Calculations on hexagonal AgCaPd₆ (P6₃/mmc, hexagonal) with r²SCAN yield a formation energy per atom of -0.3 eV/atom.
With r²SCAN, we obtain for monoclinic In₂MgO₄Si (Cm, monoclinic) a formation energy per atom of -2.1 eV/atom.
With r²SCAN, we obtain for MgTi3C2N2 (R-3m) a formation energy per atom of -1.3 eV/atom.
Calculations on Pb6Sc7Hf8N12 (C2/m) with r²SCAN yield a formation energy per atom of -1.5 eV/atom.
With r²SCAN, we obtain for tetragonal KN₂Nb (P4₁2₁2, tetragonal) a formation energy per atom of -1.0 eV/atom.
Calculations on TaV2Sn2C2 (P-3m1) with GGA-PBEsol yield a formation energy per atom of -0.4 eV/atom.
Calculations on tetragonal BaFLiTe (P4/nmm, tetragonal) with HSE yield a formation energy per atom of -2.5 eV/atom.
With HSEsol, we obtain for monoclinic Br₃₂HgLi₈Sn₁₁ (C2/m, monoclinic) a formation energy per atom of -1.0 eV/atom.
With r2SCAN+rVV10, we obtain for monoclinic CuLa₈Ni₂Ru (Pm, monoclinic) a formation energy per atom of -0.2 eV/atom.
With r2SCAN+rVV10, we obtain for tetragonal O₄TaV (P-42₁m, tetragonal) a formation energy per atom of -3.0 eV/atom.
Calculations on monoclinic Ba₂Ge₃O₁₀Si (C2/m, monoclinic) with HSE yield a formation energy per atom of -2.3 eV/atom.
With r²SCAN, we obtain for trigonal Al₂Au₅Mg₂PdZn₂ (P-3m1, trigonal) a formation energy per atom of -0.5 eV/atom.
With r²SCAN, we obtain for rhombohedral BPd₃ (R-3c, rhombohedral) a formation energy per atom of -0.3 eV/atom.
With r²SCAN, we obtain for tetragonal Na₂O₄PRb (I-42m, tetragonal) a formation energy per atom of -2.4 eV/atom.
Calculations on trigonal AlHfTe₃ (P-3m1, trigonal) (no spin) with r2SCAN+rVV10 yield a formation energy per atom of -0.7 eV/atom.
Calculations on tetragonal Al₄CoLi₂Ni (P4/mmm, tetragonal) with GGA-PBEsol yield a formation energy per atom of -0.4 eV/atom.
Calculations on trigonal AgKLiS₄Sb (P3₁, trigonal) with r2SCAN+rVV10 yield a formation energy per atom of -0.8 eV/atom.
Calculations on monoclinic AsLa₂O₂SbZn₂ (P2/m, monoclinic) with HSE yield a formation energy per atom of -1.9 eV/atom.
With HSE06+D3, we obtain for rhombohedral BF₂₄P₇Pt₂ (R3m, rhombohedral) a formation energy per atom of -2.4 eV/atom.
Calculations on beta-Ag2Te (P21/c) with r2SCAN+rVV10 yield a formation energy per atom of -0.1 eV/atom. In experiments on Ag2Te (P21/c), the formation enthalpy is -37.2 kJ/mol (298 K).
With r2SCAN+rVV10, we obtain for Sb16Se21S3 (P-1) a formation energy per atom of -0.3 eV/atom.
With r²SCAN, we obtain for Y3ZrTiPt3 (P-31m) a formation energy per atom of -1.0 eV/atom.
Calculations on monoclinic F₂Ga₇InO₁₁ (C2/m, monoclinic) with r2SCAN+rVV10 yield a formation energy per atom of -2.2 eV/atom.
With GGA-PBEsol, we obtain for hexagonal CTc₃ (P-6m2, hexagonal) a formation energy per atom of -0.1 eV/atom.
Calculations on monoclinic K₂O₆Sc₃Tl (C2/m, monoclinic) with HSEsol yield a formation energy per atom of -2.8 eV/atom.
Calculations on CdI2-type S₂Si (P-3m1, trigonal) with HSE06+D3 yield a formation energy per atom of -0.7 eV/atom. Experiment gives S2Si (Ibam) a formation enthalpy of -250.6 kJ/mol (298 K).
With r2SCAN+rVV10, we obtain for rhombohedral Na₂Pb₂Se₂Te (R-3m, rhombohedral) a formation energy per atom of -0.8 eV/atom.
With r²SCAN, we obtain for orthorhombic CoGe₆Mg₂ (Cmce, orthorhombic) a formation energy per atom of 0.0 eV/atom.
With r²SCAN, we obtain for hexagonal B₃C₃KN₂ (P-6m2, hexagonal) a formation energy per atom of -0.6 eV/atom.
Calculations on tetragonal FInRa₂Sb₂ (P4₂/mcm, tetragonal) with r2SCAN+rVV10 yield a formation energy per atom of -1.7 eV/atom.
With r2SCAN+rVV10, we obtain for monoclinic AsSeSi (P2/m, monoclinic) a formation energy per atom of -0.2 eV/atom.
Calculations on orthorhombic O₅Sc₂V (Cmc2₁, orthorhombic) with r2SCAN+rVV10 yield a formation energy per atom of -3.4 eV/atom.